First-principles data

| crystal | method | remark | result |
|---|---|---|---|
| substitutional Ge on the S site in freestanding 2H-MoS2 monolayer | rev-vdW-DF2 | not checked against measurements | formation energy when neutral (from diamond-structure Ge and α-S) 3.17 eV |
| freestanding 2H-phase WSe2 monolayer with one W atom replaced by Re under 2% in-plane biaxial compression | DFT-HSE06 | a hybrid suits the metal reservoir poorly; not checked against measurements | E^f[D^0] with hcp Re and bcc W as reservoirs 1.52 eV |
| chromium adatom on a free-standing trigonal-prismatic (2H) MoSe2 monolayer | DFT-HSE06 | a hybrid suits the metal reservoir poorly; not checked against measurements | zero-charge defect formation energy, bcc chromium metal reservoir 2.17 eV |
| complex of Ta_W and a nearby H adatom in unsupported monolayer 2H-WS2 | r²SCAN+rVV10 | the same atoms are lower as another defect; not checked against measurements | formation energy when neutral (from bcc Ta, H2 gas and bcc W) -0.27 eV |
| gold adatom on a free-standing trigonal-prismatic (2H) MoTe2 monolayer | DFT-HSE06 | not checked against measurements | zero-charge defect formation energy, bulk fcc gold reservoir 2.12 eV |